Computed values

crystal & space group & method & r²SCAN average force constant of tellurium [N/m] \\
\hline
Nb3AsTe3 & P63/m & r²SCAN, harmonic & 141 \\
monoclinic W$_{2}$Te$_{3}$O$_{15}$ & No. 15 & r²SCAN, harmonic & 649 \\